When the reaction Zr(NMe2)4 → C8H23N4Zr* + H* (by C-H scission; Zr(NMe2)4 = tetrakis(dimethylamido)zirconium) at a full inhibitor layer of (dimethylamino)trimethylsilane (bound by SiMe3(NMe2) → SiC5H14N* + ½ H2; 2.0 per nm²), less one molecule per cell, on clean tungsten (110) surface (10 Pa gas pressure, 1.48 nm² cell) is calculated with transition-state theory on rev-vdW-DF2//r2SCAN+rVV10 (remark: not checked against measurements; other bonds change too; with estimated vibrations), the Arrhenius activation energy of the reaction from the adsorbed state (250 °C) is 0.48 eV, the log10 of the rate constant of the reaction from the adsorbed state in s⁻¹ (250 °C) is 8.5, the log10 of the reverse rate constant in s⁻¹ (250 °C) is 1.6 and the log10 of the reaction probability per collision (250 °C) is 0.0.

When the reaction O-H* + Hf(NMe2)4 → O-Hf(NMe2)3* + HNMe2 (Hf(NMe2)4 = tetrakis(dimethylamido)hafnium) at a full inhibitor layer of tris(dimethylamino)(methyl)silane (bound by SiMe(NMe2)3 + H* → SiC5H15N2* + C2H7N; 1.4 per nm²) on a-SiO2 with a surface OH coverage of 4.1 per nm² (10 Pa gas pressure, 1.45 nm² cell) is calculated with transition-state theory on optB88-vdW//r2SCAN+rVV10 (remark: not checked against measurements; one patch of a glass that a learned potential made; the slab has a lower form; with estimated vibrations), the Arrhenius activation energy of the reaction from the adsorbed state (250 °C) is 0.63 eV, the log10 of the rate constant of the reaction from the adsorbed state in s⁻¹ (250 °C) is 3.6, the log10 of the reverse rate constant in s⁻¹ (250 °C) is 6.2 and the log10 of the reaction probability per collision (250 °C) is -4.8.

We ran transition-state theory on r2SCAN+rVV10 on the reaction Hf(NMe2)4 → C8H23HfN4* + H* (by C-H scission; Hf(NMe2)4 = tetrakis(dimethylamido)hafnium) at a full inhibitor layer of hexanethiol (bound by HexSH → C6H13S* + ½ H2; 5.7 per nm²) on clean ruthenium (0001) surface (10 Pa gas pressure, 1.57 nm² cell) (remark: not checked against measurements; from a constrained structure, not a true saddle; with estimated vibrations) and found that its Arrhenius activation energy of the reaction from the adsorbed state (250 °C) is 6.73 eV, its log10 of the prefactor of the reaction from the adsorbed state in s⁻¹ (250 °C) is 8.6, its log10 of the rate constant of the reaction from the adsorbed state in s⁻¹ (250 °C) is -56.2 and its log10 of the reaction probability per collision (250 °C) is -71.7.

When the reaction [C2H4S2]H* + HfCl4 → [C2H4S2]HfCl3* + HCl at a full inhibitor layer of 1,2-ethanedithiol (bound by ethanedithiol + NH2* → C2H5S2* + NH3; 3.4 per nm²), less one molecule per cell, on non-crystalline Si3N4 with 4.3 surface NH2 and 4.3 surface NH per square nanometer (10 Pa gas pressure, 1.16 nm² cell) is calculated with transition-state theory on r2SCAN+rVV10 (remark: not checked against measurements; a lower path may exist; its edge-sharing tetrahedra may be unusually reactive; one patch of a glass that a learned potential made; the reference layer relaxed to a lower form; the slab has a lower form; with estimated vibrations), the Arrhenius activation energy of the reaction from the adsorbed state (250 °C) is 1.41 eV, the log10 of the prefactor of the reaction from the adsorbed state in s⁻¹ (250 °C) is 13.1, the log10 of the rate constant of the reaction from the adsorbed state in s⁻¹ (250 °C) is -0.5, the log10 of the reverse rate constant in s⁻¹ (250 °C) is 9.9 and the log10 of the reaction probability per collision (250 °C) is -6.8.

We ran transition-state theory on optB88-vdW//r2SCAN+rVV10 on the reaction RuO4 → RuO3* + O* at a full inhibitor layer of methanesulfonic acid (bound by MeSO3H → CH3SO3* + ½ H2; 5.4 per nm²), less one molecule per cell, on clean copper (111) surface (10 Pa gas pressure, 1.48 nm² cell) (remark: not checked against measurements; the inhibitors move aside, over an unknown barrier; the reference layer relaxed to a lower form; with estimated vibrations) and found that its Arrhenius activation energy of the reaction from the adsorbed state (250 °C) is 1.34 eV, its log10 of the rate constant of the reaction from the adsorbed state in s⁻¹ (250 °C) is 0.3, its log10 of the reverse rate constant in s⁻¹ (250 °C) is 9.8 and its log10 of the forward rate per site in s⁻¹, ignoring the reverse reaction (250 °C) is 0.2.

When the reaction [C2H5O]* + MoF6 → F* + [C2H5O]MoF5 at a full inhibitor layer of ethanol (bound by EtOH + OH* → C2H5O* + H2O; 5.4 per nm²), less one molecule per cell, on a-Al2O3 with a surface OH coverage of 7.2 per nm² (10 Pa gas pressure, 1.11 nm² cell) is calculated with transition-state theory on optB88-vdW//r2SCAN+rVV10 (remark: not checked against measurements; from a constrained structure, not a true saddle; one patch of a glass that a learned potential made; the slab has a lower form; with estimated vibrations), the Arrhenius activation energy of the reaction from the adsorbed state (400 °C) is 0.45 eV, the log10 of the rate constant of the reaction from the adsorbed state in s⁻¹ (400 °C) is 9.9, the log10 of the reverse rate constant in s⁻¹ (400 °C) is 3.6 and the log10 of the reaction probability per collision (400 °C) is -1.9.

We ran transition-state theory on rev-vdW-DF2//r2SCAN+rVV10 on the reaction O-H* + MoCl5 → O-MoCl4* + HCl at a full inhibitor layer of trimethoxy(propyl)silane (bound by Si(nPr)(OMe)3 + H* → SiC5H13O2* + CH4O; 2.0 per nm²), less one molecule per cell, on a-TiO2 with a surface OH coverage of 4.1 per nm² (10 Pa gas pressure, 1.46 nm² cell) (remark: not checked against measurements; one patch of a glass that a learned potential made; with estimated vibrations) and found that its Arrhenius activation energy of the reaction from the adsorbed state (400 °C) is 1.12 eV, its log10 of the rate constant of the reaction from the adsorbed state in s⁻¹ (400 °C) is 4.8, its log10 of the reverse rate constant in s⁻¹ (400 °C) is 8.9 and its log10 of the reaction probability per collision (400 °C) is -3.2.

We ran transition-state theory on HSE06-D3(BJ)//r2SCAN+rVV10 on the reaction O-H* + Hf(NMe2)4 → O-Hf(NMe2)3* + HNMe2 (Hf(NMe2)4 = tetrakis(dimethylamido)hafnium) on hydroxylated monoclinic HfO2(-111), with 2.3 terminal OH and 2.3 bridging OH per nm² (1.31 nm² cell, gas at 10 Pa) (remark: r2SCAN+rVV10 missed its lab check on sticking probabilities) and found that its Arrhenius activation energy of the reaction from the adsorbed state (250 °C) is 0.20 eV, its log10 of the rate constant of the reaction from the adsorbed state in s⁻¹ (250 °C) is 10.8, its log10 of the reverse rate constant in s⁻¹ (250 °C) is 11.0 and its log10 of the reaction probability per collision (250 °C) is 0.0.